MoSe2, freestanding sheet / r²SCAN+rVV10 (remark: doubtful: it includes the strain energy of another functional's geometry) / E_form -0.7 eV atom⁻¹